1. LuAu$_{3}$O$_{6}$ in P$\bar{3}$m1: DD-r2SCANH with spin-orbit coupling excess of the least direct gap over the band gap by DD-r2SCANH 0.24 eV
2. Ga$_{5}$Al$_{3}$GeO$_{14}$ in Cm: DD-r2SCANH with spin-orbit coupling excess of the least direct gap over the band gap by DD-r2SCANH 0.09 eV
3. Si39C41 in I-4m2: DD-r2SCANH excess of the least direct gap over the band gap by DD-r2SCANH 0.00 eV
4. Be$_{2}$Sn$_{3}$Se$_{3}$S$_{3}$Cl$_{4}$ in P2/m: DD-r2SCANH with spin-orbit coupling excess of the least direct gap over the band gap by DD-r2SCANH 0.36 eV
5. CdZnTe$_{2}$ in I$\bar{4}$2d: DD-r2SCANH with spin-orbit coupling excess of the least direct gap over the band gap by DD-r2SCANH 0.00 eV
6. MgZnSeS in P3m1: DD-r2SCANH with spin-orbit coupling excess of the least direct gap over the band gap by DD-r2SCANH 0.00 eV
7. Ta$_{2}$WMo$_{2}$O$_{14}$ in C2/m: DD-r2SCANH with spin-orbit coupling excess of the least direct gap over the band gap by DD-r2SCANH 0.06 eV
8. NaCuSe in P63/mmc: DD-r2SCANH with spin-orbit coupling excess of the least direct gap over the band gap by DD-r2SCANH 0.00 eV
9. AgCu$_{2}$PS$_{4}$ in Pmn2$_{1}$: DD-r2SCANH with spin-orbit coupling excess of the least direct gap over the band gap by DD-r2SCANH 0.15 eV
10. Ba$_{4}$SiTe$_{2}$ in I$\bar{4}$2d: DD-r2SCANH with spin-orbit coupling excess of the least direct gap over the band gap by DD-r2SCANH 0.00 eV
11. NaLaSe$_{2}$ in C2/m: DD-r2SCANH with spin-orbit coupling excess of the least direct gap over the band gap by DD-r2SCANH 0.04 eV
12. CaYAlTiO$_{6}$ in Pc: DD-r2SCANH with spin-orbit coupling excess of the least direct gap over the band gap by DD-r2SCANH 0.00 eV
13. CuAl$_{3}$PN$_{5}$ in P2$_{1}$: DD-r2SCANH with spin-orbit coupling excess of the least direct gap over the band gap by DD-r2SCANH 0.25 eV
14. HgZnSn$_{2}$P$_{4}$ in I$\bar{4}$: DD-r2SCANH with spin-orbit coupling excess of the least direct gap over the band gap by DD-r2SCANH 0.00 eV
15. MgWN$_{2}$ in P6$_{3}$/mmc: DD-r2SCANH with spin-orbit coupling excess of the least direct gap over the band gap by DD-r2SCANH 0.58 eV
16. V2W3O14 in Pmmn: DD-r2SCANH with spin-orbit coupling excess of the least direct gap over the band gap by DD-r2SCANH 0.27 eV
17. Rb5Li4CuMg2Zn3TeS9 in P1: DD-r2SCANH with spin-orbit coupling excess of the least direct gap over the band gap by DD-r2SCANH 0.00 eV
18. ZnBeSi$_{2}$N$_{4}$ in I$\bar{4}$: DD-r2SCANH with spin-orbit coupling excess of the least direct gap over the band gap by DD-r2SCANH 0.17 eV
19. Rb2Y3BO4N2 in P63/mmc: DD-r2SCANH with spin-orbit coupling excess of the least direct gap over the band gap by DD-r2SCANH 0.09 eV
20. BeAl$_{2}$SiAs$_{4}$ in I$\bar{4}$: DD-r2SCANH with spin-orbit coupling excess of the least direct gap over the band gap by DD-r2SCANH 0.00 eV
21. Cu2MgSiTe4 in I-4: DD-r2SCANH with spin-orbit coupling excess of the least direct gap over the band gap by DD-r2SCANH 0.18 eV
22. K2MoO4 in Fd-3m: DD-r2SCANH with spin-orbit coupling excess of the least direct gap over the band gap by DD-r2SCANH 0.04 eV
23. Zr$_{4}$O$_{6}$(OH)$_{4}$·H$_{2}$O in C2/c: DD-r2SCANH with spin-orbit coupling excess of the least direct gap over the band gap by DD-r2SCANH 0.00 eV
24. InAlF$_{4}$ in Pnma: DD-r2SCANH with spin-orbit coupling excess of the least direct gap over the band gap by DD-r2SCANH 0.53 eV
25. CsY3F10 in Fm-3m: DD-r2SCANH with spin-orbit coupling excess of the least direct gap over the band gap by DD-r2SCANH 0.00 eV
26. Pb$_{2}$O$_{3}$ in P2$_{1}$/c: DD-r2SCANH with spin-orbit coupling excess of the least direct gap over the band gap by DD-r2SCANH 0.16 eV
27. HoPaO4 in I41/amd: DD-r2SCANH (remark: 4f levels left out) excess of the least direct gap over the band gap by DD-r2SCANH 0.22 eV
28. Pb$_{2}$ZnSi$_{2}$O$_{7}$ in Fddd: DD-r2SCANH with spin-orbit coupling excess of the least direct gap over the band gap by DD-r2SCANH 0.11 eV
29. tetragonal ordered In0.25Ga0.25Al0.5Sb in I-42m: DD-r2SCANH with spin-orbit coupling excess of the least direct gap over the band gap by DD-r2SCANH 0.14 eV
30. Cd$_{2}$HfSiO$_{6}$ in P2$_{1}$/c: DD-r2SCANH with spin-orbit coupling excess of the least direct gap over the band gap by DD-r2SCANH 0.00 eV
31. Ca$_{4}$H$_{5}$(NH)(NH$_{2}$) in Pmc2$_{1}$: DD-r2SCANH excess of the least direct gap over the band gap by DD-r2SCANH 0.50 eV
32. LuAuO$_{2}$ in P6$_{3}$/mmc: DD-r2SCANH with spin-orbit coupling excess of the least direct gap over the band gap by DD-r2SCANH 0.00 eV